DFT results

DD-r2SCAN + one-dimensional multiphonon theory with HSE06 coupling predicts that a Cl-for-O substitution in monoclinic ZrO$_2$ (P2$_1$/c) (on the O site with 3 Zr neighbours at a mean 2.09 Å, net spin 0 μB at charge +3 and 1 μB at charge +2, in a metastable form at charge +2) (remark: it has rearranged away from the named sites; the same atoms are lower as another defect; one charge is never the lowest (negative U); one vibration describes it poorly; from an extrapolated curve; such values missed their lab check badly, and real capture can be far faster) has an electron capture cross-section σ$_n$ at room temperature via direct multiphonon emission, defect charge q = +3 before capture of 2.5e-15 cm².
DD-r2SCAN + one-dimensional multiphonon theory with HSE06 coupling gives a Mo–vacancy defect pair (Mo$_\text{In}$–V$_\text{In}$) in cubic In$_2$O$_3$ (on the In site with 6 O neighbours at a mean 2.19 Å and the In site with 6 O neighbours at a mean 2.19 Å, net spin 1 μB at charge +3 and 0 μB at charge +2) (remark: one charge is never the lowest (negative U); from an extrapolated curve; other routes probably dominate; such values missed their lab check badly, and real capture can be far faster) an electron capture cross-section σ$_n$ at room temperature via direct multiphonon emission, defect charge q = +3 before capture of 3.6e-15 cm².
HSE06 + one-dimensional multiphonon theory predicts that Ni at an interstitial site in monoclinic HfO$_2$ (P2$_1$/c) (net spin 0 μB at charge +2 and 1 μB at charge +1) (remark: a lower electronic state was found; other routes probably dominate; depends on where the coupling is taken; such values missed their lab check badly, and real capture can be far faster) has an electron capture cross-section σ$_n$ at room temperature via direct multiphonon emission, defect charge q = +2 before capture of 1.3e-22 cm², an electron capture cross-section σ$_n$ at 150 K via direct multiphonon emission, defect charge q = +2 before capture of 5.4e-23 cm², an electron capture cross-section σ$_n$ at 450 K via direct multiphonon emission, defect charge q = +2 before capture of 5.3e-22 cm², a direct multiphonon electron capture coefficient at room temperature for the defect in charge state +2 of 1.2e-15 cm³/s and an E$_σ$ for electron capture near 300 K, initial charge state q = +2 of 0.07 eV.
HISS + one-dimensional multiphonon theory with HSE06 coupling gives a Ca–Cd defect pair (Ca$_\text{Ga}$–Cd$_\text{Ga}$) in GaN (net spin 1 μB at charge -1 and 0 μB at charge -2, in a metastable form at charge -2) (remark: the pair isn't bound at some charges; from an extrapolated curve; other routes probably dominate; such values missed their lab check badly, and real capture can be far faster) a hole trapping cross-section at room temperature, direct multiphonon mechanism, trap charge -2 before capture of 1.8e-18 cm².
HISS + one-dimensional multiphonon theory with HSE06 coupling predicts that an O–vacancy defect pair (O$_\text{N}$–V$_\text{N}$) in beta-Si$_3$N$_4$ (on the N site with 3 Si neighbours at a mean 1.73 Å and the N site with 3 Si neighbours at a mean 1.74 Å, net spin 0 μB at charge +2 and 1 μB at charge +1, in a metastable form at charge +1) (remark: one charge is never the lowest (negative U); the pair isn't bound at some charges; from an extrapolated curve; other routes probably dominate; such values missed their lab check badly, and real capture can be far faster) has an electron capture cross-section σ$_n$ at room temperature via direct multiphonon emission, defect charge q = +2 before capture of 3.6e-22 cm².
HISS + one-dimensional multiphonon theory with HSE06 coupling predicts that a Ga–In defect pair (Ga$_\text{Si}$–In$_\text{Si}$) in Si (net spin 0 μB at charge 0 and 1 μB at charge -1) (remark: from an extrapolated curve; such values missed their lab check badly, and real capture can be far faster) has an electron capture cross-section σ$_n$ at room temperature via direct multiphonon emission, defect charge q = 0 before capture of 5.7e-17 cm².
r2SCAN + one-dimensional multiphonon theory with HSE06 coupling predicts that a Si–Zn defect pair (Si$_\text{Ga}$–Zn$_\text{Ga}$) in InGaZnO$_4$ (P2/m) (with its cations ordered, net spin 1 μB at charge +1 and 0 μB at charge 0) (remark: one charge would lose its carrier to a band; from an extrapolated curve; such values missed their lab check badly, and real capture can be far faster) has a hole trapping cross-section at room temperature, direct multiphonon mechanism, trap charge 0 before capture of 4.5e-18 cm².
DD-r2SCAN + one-dimensional multiphonon theory with HSE06 coupling gives Tc on Ti's site in tetragonal SrTiO3 (I4/mcm) (net spin 0 μB at charge +3 and 1 μB at charge +2) (remark: the carrier changes its orbital on the way; depends on the cell's size; may include a distortion of the host itself; other routes probably dominate; such values missed their lab check badly, and real capture can be far faster) a hole trapping cross-section at room temperature, direct multiphonon mechanism, trap charge +2 before capture of 8.1e-18 cm².